{"formula": "amorphous SiPMgKOx (Si:P:Mg:K = 75:11:8:6)", "xc": "r2SCAN+rVV10", "remark": "a learned potential made the glass", "dens. [g/cm3]": 2.290, "elastic modulus (E) [GPa]": 59.2, "average coordination number of the cations": 4.25, "average nearest-neighbor bond length [Å]": 1.785, "formation energy E_f [eV per atom]": -2.87}
{"formula": "amorphous SiLaYAlOx (Si:La:Y:Al = 52:22:17:9)", "xc": "r2SCAN with HSE06's shift", "remark": "a learned potential made the glass", "refractive index at 633 nm": 1.728}
{"formula": "amorphous Si63C29N8 at 2.592 g/cm³", "xc": "r²SCAN", "remark": "a learned potential made the glass", "static dielectric constant ε0": 15.6}
{"formula": "amorphous SiAlLaOx (Si:Al:La = 77:13:10)", "xc": "r²SCAN", "remark": "a learned potential made the glass", "static dielectric constant ε0": 5.91}
{"formula": "amorphous Zn78Al22 oxide", "xc": "r2SCAN+rVV10", "remark": "a learned potential made the glass", "dens. [g/cm3]": 4.857, "elastic modulus (E) [GPa]": 95.1, "average coordination number of the cations": 4.14, "average nearest-neighbor bond length [Å]": 1.937, "formation energy E_f [eV per atom]": -1.96}
{"formula": "amorphous Hf50Al37Ta13 oxide", "xc": "r²SCAN", "remark": "a learned potential made the glass", "static dielectric constant ε0": 15.8}
{"formula": "amorphous InSnAlGaOx (In:Sn:Al:Ga = 35:30:20:15)", "xc": "r2SCAN with HSE06's shift", "remark": "a learned potential made the glass", "refractive index at 633 nm": 1.983}
{"formula": "amorphous Al38Hf33Si29 oxynitride with 32% N", "xc": "r2SCAN+rVV10", "remark": "a learned potential made the glass", "dens. [g/cm3]": 5.487, "elastic modulus (E) [GPa]": 151, "average coordination number of the cations": 4.77, "average nearest-neighbor bond length [Å]": 1.920, "formation energy E_f [eV per atom]": -2.63}
{"formula": "amorphous Zn59Ga30Hf11 oxide", "xc": "r2SCAN with HSE06's shift", "remark": "a learned potential made the glass", "refractive index at 633 nm": 1.994}
{"formula": "amorphous TaZrAlOx (Ta:Zr:Al = 44:33:23)", "xc": "r2SCAN+rVV10", "remark": "a learned potential made the glass", "dens. [g/cm3]": 6.299, "elastic modulus (E) [GPa]": 117, "average coordination number of the cations": 5.73, "average nearest-neighbor bond length [Å]": 2.002, "formation energy E_f [eV per atom]": -3.25}
{"formula": "amorphous Zn-In-O (cation ratio Zn:In = 68:32)", "xc": "r2SCAN+rVV10", "remark": "a learned potential made the glass", "dens. [g/cm3]": 6.110, "elastic modulus (E) [GPa]": 96.4, "average coordination number of the cations": 4.59, "average nearest-neighbor bond length [Å]": 2.052, "formation energy E_f [eV per atom]": -1.61}
{"formula": "amorphous Ge31Si28Se33Te8", "xc": "r²SCAN", "remark": "a learned potential made the glass", "static dielectric constant ε0": 13.8}
{"formula": "amorphous Hf47Ti29Lu24 oxide", "xc": "r2SCAN with HSE06's shift", "remark": "a learned potential made the glass", "calculated Tauc band gap [eV]": 4.41, "refractive index at 633 nm": 2.156}
{"formula": "amorphous Si48Al47P5 oxide", "xc": "r2SCAN with HSE06's shift", "remark": "a learned potential made the glass", "calculated Tauc band gap [eV]": 6.31, "refractive index at 633 nm": 1.539}
{"formula": "amorphous SiAlLiOx (Si:Al:Li = 75:20:5)", "xc": "r2SCAN with HSE06's shift", "remark": "a learned potential made the glass", "calculated Tauc band gap [eV]": 6.85, "refractive index at 633 nm": 1.519}
{"formula": "amorphous In-W-O (cation ratio In:W = 82:18)", "xc": "r²SCAN", "remark": "a learned potential made the glass", "static dielectric constant ε0": 17.6}
{"formula": "amorphous La61Al39 oxynitride with 15% N", "xc": "r2SCAN+rVV10", "remark": "a learned potential made the glass", "dens. [g/cm3]": 5.331, "elastic modulus (E) [GPa]": 93.5, "average coordination number of the cations": 5.52, "average nearest-neighbor bond length [Å]": 2.290, "formation energy E_f [eV per atom]": -3.20}
{"formula": "amorphous In43Zn36Sn21 oxide", "xc": "r²SCAN", "remark": "a learned potential made the glass", "static dielectric constant ε0": 15.5}
{"formula": "amorphous Zr-Hf-O-N (cation ratio Zr:Hf = 92:8, N/(N+O) = 0.08)", "xc": "r²SCAN", "remark": "a learned potential made the glass", "static dielectric constant ε0": 25.9}
{"formula": "amorphous Al-Si-B-O-N (cation ratio Al:Si:B = 45:39:16, N/(N+O) = 0.44)", "xc": "r2SCAN with HSE06's shift", "remark": "a learned potential made the glass", "calculated Tauc band gap [eV]": 5.16, "refractive index at 633 nm": 1.793}
{"formula": "amorphous LaBiTiSiOx (La:Bi:Ti:Si = 36:30:23:11)", "xc": "r2SCAN with HSE06's shift", "remark": "a learned potential made the glass", "calculated Tauc band gap [eV]": 3.85, "refractive index at 633 nm": 2.171}
{"formula": "amorphous La-Hf-O-N (cation ratio La:Hf = 89:11, N/(N+O) = 0.34)", "xc": "r2SCAN+rVV10", "remark": "a learned potential made the glass", "dens. [g/cm3]": 6.427, "elastic modulus (E) [GPa]": 74.4, "average coordination number of the cations": 5.64, "average nearest-neighbor bond length [Å]": 2.425, "formation energy E_f [eV per atom]": -2.86}
{"formula": "amorphous In–Si–Te (12 at.% In, 20 at.% Si and 68 at.% Te)", "xc": "r²SCAN", "remark": "a learned potential made the glass", "static dielectric constant ε0": 16.1}
{"formula": "amorphous Si–N–O–H (57 at.% Si, 20 at.% N, 7 at.% O and 16 at.% H, mass density 2.303 g cm⁻³)", "xc": "r²SCAN", "remark": "a learned potential made the glass", "static dielectric constant ε0": 10.7}